{"formula": "amorphous InGaZnO4 (cooled at 270 K/ps)", "case": "O atom (neighbours Zn at 1.89 Å (which has 4 O), Zn at 1.90 Å (4 O), In at 2.06 Å (5 O); 2.43 Å from the defect) at interstitial H (charge 0; as H on metal; nearest metals Zn at 1.8 Å, In at 2.1 Å, In at 2.7 Å, Ga at 3.2 Å and In at 3.5 Å)", "xc": "DFT-r2SCAN", "remark": "a learned potential made the glass; the structure isn't a minimum in HSE06; this form is never the stable one in HSE06", "¹⁷O isotropic hyperfine coupling constant [MHz]": -30.4, "principal value of A(¹⁷O) with the smallest magnitude [MHz]": -7.4, "¹⁷O HFC tensor principal value of intermediate magnitude [MHz]": -7.5, "oxygen-17 principal hyperfine parameter A of largest magnitude [MHz]": -76.2}
{"formula": "polar o-phase (Pca21) ZrO2 (001) film with 6 layers of metal ions and vacuum on both sides", "case": "polar axis [001], (1×2) surface cell of 53 Å² with 2 × (OH⁻ adsorbed on the P+ surface, H⁺ on the P− surface)", "xc": "r2SCAN+rVV10", "remark": "not checked against measurements", "mean distance from OH to its 2 neighboring cations at the surface with negative polarization charge [Å]": 2.26, "average Bader charge of OH coordinated to 2 cations on the negatively polarized surface [e]": -0.73}
{"formula": "the gas-phase dissociation MoHF5⁻ → MoHF4⁻ + F", "xc": "ωB97M-V//ωB97X-D3(BJ)", "remark": "not checked against measurements", "energy of dissociation at 0 K [eV]": 3.89}
{"formula": "CHCHCHCC* → CHCHCH* + C2* on Ni/Si-terminated NiSi(111)", "xc": "rev-vdW-DF2", "remark": "not checked against measurements", "ΔE of reaction with adsorbates at infinite separation [eV]": -0.01}
{"formula": "gas-phase reaction Y(OEt)3 → YH(OEt)2 + MeCHO", "xc": "ωB97M-V//PBE0-D3(BJ)", "remark": "not checked against measurements; the saddle lies below the separated products", "HTS − H_reactants at 298 K, single step [kJ/mol]": 140.2, "Δ‡G (one step, 298 K, 1 bar) [kJ/mol]": 145, "Δ‡G (one step, 500 K, 1 bar) [kJ/mol]": 148, "Δ‡G (one step, 700 K, 1 bar) [kJ/mol]": 151}
{"formula": "amorphous SiO2 with 4.1 OH/nm²", "case": "inhibitor layer of aniline (bound by aniline + OH* → C6H6N* + H2O), 1.45 nm² periodic slab, molecular surface concentration 0.7 nm⁻²", "xc": "r2SCAN+rVV10", "remark": "one patch of a glass that a learned potential made; the slab has a lower form; this layer may not form", "top of the occupied states of the slab on the absolute (vacuum) energy scale [eV]": -5.47, "slab CBM vs. vacuum [eV]": -1.69}
{"formula": "reaction Mo(C6H6)* → Mo(cyclo[CCHCHCHCHCH])* + H* on Mo(111)", "xc": "RPBE//rev-vdW-DF2", "ETS − EIS, with the adsorbed reactant as initial state [eV]": 1.28}
{"formula": "the gas-phase dissociation SiHBr2I → SiBr2I + H", "xc": "ωB97M-V//ωB97X-D3(BJ)", "remark": "not checked against measurements", "0 K bond dissociation energy [eV]": 3.68}
{"formula": "bare Ru(0001)", "case": "butanoic acid adsorbed, 1.01 nm² cell", "xc": "r2SCAN+rVV10", "change in surface dipole moment per simulation cell upon adsorption (positive when its positive end faces outward) [e Å]": 0.58, "work function change upon adsorption [eV]": -1.04, "zero-point correction to the adsorption energy, ΔE_ZPE [eV]": -0.01, "harmonic adsorption entropy at 250 °C and 1 bar [J/(mol K)]": -175}
{"formula": "oxygen vacancy (V_O) in amorphous indium gallium zinc oxide with In:Ga:Zn = 1:1:4", "case": "averaged over oxygen sites bound to 1 indium, 1 gallium and 2 zinc atoms", "xc": "DFT-r2SCAN", "remark": "a learned potential made the glass; not checked against measurements", "energy relative to the average O site, charge +2 [eV]": 0.08}
{"formula": "monoclinic (P21/c) Hf0.5Zr0.5O2 with Ti on 6.25% of the cation sites", "case": "clamped to the polar phase's (001) plane at -3% biaxial strain, in its own lowest orientation, one quasi-random Hf15Zr15Ti2O64 cell", "xc": "DFT-PBEsol", "remark": "not checked against measurements", "shortest edge length of the pseudo-cubic unit cell [Å]": 4.864, "bpc (apc ≤ bpc ≤ cpc) [Å]": 5.077, "longest pseudocubic lattice constant [Å]": 5.386}
{"formula": "Br-terminated Si(001)-(2×1) except at the reaction site", "case": "reaction PH3(g) → PH2* + H* (dissociative adsorption) at the two atoms of one dimer (bare Si and bare Si), surface cell area 2.36 nm²", "xc": "r2SCAN+rVV10", "TS distance between the P and Si atoms that become bonded [Å]": 2.28, "TS distance between the H and Si atoms that become bonded [Å]": 2.05, "TS bond length of the P–H bond that is cleaved [Å]": 1.57, "lower bound on ν‡ (imaginary mode, absolute value) [cm-1]": 909}